Calculated properties

We ran r²SCAN on BaO (baria) in P4/nmm, tetragonal and found that its average volume per atom is 20.5 Å3/atom.
We ran r²SCAN on In2SiO3 in C2/m, monoclinic and found that its average volume per atom is 20.2 Å3/atom.
When Al9P in Cmcm is calculated with r²SCAN, the average volume per atom is 17.5 Å3/atom.
We ran r²SCAN on Y2Sr2CP2 in P4mm, tetragonal and found that its average volume per atom is 28.8 Å3/atom.
We ran r²SCAN on Fe2Mn2V2GeSi4 in Ibam, orthorhombic and found that its average volume per atom is 12.3 Å3/atom.
When NiCsO2 in I-42d, tetragonal is calculated with HSE06, the average volume per atom is 17.6 Å3/atom.
We ran r²SCAN+rVV10 on WIrO5 in P2_1/c, monoclinic and found that its average volume per atom is 11.1 Å3/atom.
When V3Al4MgB4O16 in P2_1/m, monoclinic is calculated with r²SCAN+U, the average volume per atom is 9.0 Å3/atom.
When Ag3RhHfO5 in Cmc21 is calculated with r²SCAN, the average volume per atom is 13.9 Å3/atom.
We ran r²SCAN+U on RuTi2InO5 in Pm, monoclinic and found that its average volume per atom is 13.2 Å3/atom.
We ran r²SCAN on WGa2N4 in R-3, rhombohedral and found that its average volume per atom is 13.7 Å3/atom.
We ran r²SCAN+U on CrNbO4 (chromium orthoniobate) in I4_1md, tetragonal and found that its average volume per atom is 10.9 Å3/atom.
When Ir3Mn2ScSi3 in Pnma, orthorhombic is calculated with r²SCAN, the average volume per atom is 14.8 Å3/atom.
When Nb2NiN4 in C2/m, monoclinic is calculated with r²SCAN, the average volume per atom is 12.0 Å3/atom.
When Nb3YC3 in Cm, monoclinic is calculated with PBEsol, the average volume per atom is 13.6 Å3/atom.
When In2Zn2Se5 in Pc, monoclinic is calculated with r²SCAN+rVV10, the average volume per atom is 25.3 Å3/atom.
When P4S10 (phosphorus(V) sulfide) in R3, rhombohedral is calculated with r²SCAN+D4, the average volume per atom is 30.2 Å3/atom.
When Ru2SrSi in Cmcm, orthorhombic is calculated with r²SCAN, the average volume per atom is 19.1 Å3/atom.
When BeGe2P2 in Pnna, orthorhombic is calculated with r²SCAN+rVV10, the average volume per atom is 18.9 Å3/atom.
We ran r²SCAN on Al4HfGeSb in Pm, monoclinic (no spin) and found that its average volume per atom is 21.8 Å3/atom.
When HfMo3O6 in C2/m is calculated with r²SCAN, the average volume per atom is 12.3 Å3/atom.
We ran r²SCAN on GeNb2O5 in P-1 (no spin) and found that its average volume per atom is 15.2 Å3/atom.
When MnLiSe2 in Pnnm, orthorhombic is calculated with r²SCAN, the average volume per atom is 19.1 Å3/atom.
When Ti2BiO5 in C2/m, monoclinic is calculated with r²SCAN+U+rVV10, the average volume per atom is 13.2 Å3/atom.
When Y4B in Cmcm, orthorhombic is calculated with r²SCAN, the average volume per atom is 27.4 Å3/atom.
We ran r²SCAN on Al4Ir2Mn in R-3m, rhombohedral and found that its average volume per atom is 14.9 Å3/atom.
When Li2Cr2B4O12H3 in Pc, monoclinic is calculated with r²SCAN+U, the average volume per atom is 7.3 Å3/atom.
When VNbS3 in P-1, triclinic is calculated with r²SCAN+rVV10, the average volume per atom is 17.7 Å3/atom.
When ordered Sn0.75Ge0.25Te in Pm, monoclinic is calculated with r²SCAN+rVV10, the average volume per atom is 30.8 Å3/atom.
We ran r²SCAN on IrCu4O4 in I4/m, tetragonal and found that its average volume per atom is 13.3 Å3/atom.
When VSbO4Se in P1 is calculated with r²SCAN+U+rVV10, the average volume per atom is 13.9 Å3/atom.
We ran r²SCAN+U+rVV10 on CrVF7 in P-1 and found that its average volume per atom is 12.4 Å3/atom.